Compound, Case, Method, Remark, Arrhenius parameter E_a for the rate constant from the adsorbed state at 250 °C [eV], log10(ν / s⁻¹) of the reaction out of the adsorbed state at 250 °C, log10(k/s⁻¹) from the adsorbed state at 250 °C
aminated monoclinic HfO2(001) with 3.8 × 10¹⁴ cm⁻² bridging NH2 and 3.8 × 10¹⁴ cm⁻² bridging OH, "reaction O-H* + MoCl5 → O-MoCl4* + HCl, 1.06 nm² supercell, gas pressure 10 Pa", transition-state theory on r²SCAN+rVV10, this method missed its lab check on sticking probabilities; the adsorbed molecule has a nearly broken bond; the slab has a lower form; with estimated vibrations, 0.62, 13.7, 7.7